DFT results

Ti5GeN4 (space group P6_3/mmc), V_Ge⁰ center | r²SCAN | change in net spin moment caused by a single vacancy: 0.00 μ_B
calcium platinum rhodium oxide Ca2PtRhO6 (space group C2/m), V_O⁰ center | r²SCAN | change in net spin moment caused by a single vacancy: 0.00 μ_B
Ba2Fe2Ge2N (space group C2/m), V_N⁰ center | r²SCAN | change in net spin moment caused by a single vacancy: 0.00 μ_B
ScZnAl2 intermetallic (space group P4/mmm), V_Sc⁰ center | r²SCAN | change in net spin moment caused by a single vacancy: 0.00 μ_B
CaIrCu intermetallic (space group Imma), V_Ca⁰ center | r²SCAN | change in net spin moment caused by a single vacancy: -0.75 μ_B
ScZr2N3 (space group C2/m), neutral N vacancy | r²SCAN | change in net spin moment caused by a single vacancy: 0.00 μ_B
magnesium titanium nitride MgTi3N4 (space group C2/m), V_N⁰ center | r²SCAN | change in net spin moment caused by a single vacancy: 0.00 μ_B
In2Hf5N3 (space group R-3m), neutral N vacancy | r²SCAN | change in net spin moment caused by a single vacancy: 0.00 μ_B